Calculated properties

Formula  System  Method  Remark  Mean phonon-defect scattering rate (1.5 THz) [ns⁻¹]  Mean phonon-defect scattering rate (2 THz) [ns⁻¹]  Mean phonon-defect scattering rate (3 THz) [ns⁻¹]  Mean phonon-defect scattering rate (4 THz) [ns⁻¹]  Mean phonon-defect scattering rate (6 THz) [ns⁻¹]  Mean phonon-defect scattering rate (8 THz) [ns⁻¹]
cubic boron phosphide  interstitial Cl, [defect] = 1×10²⁰ cm⁻³, q = +1, ignoring scattering from mobile carriers  r2SCAN + T-matrix and Boltzmann transport  this method missed its lab check on dopants that give free carriers  0.10  0.48  100  7.2  110  110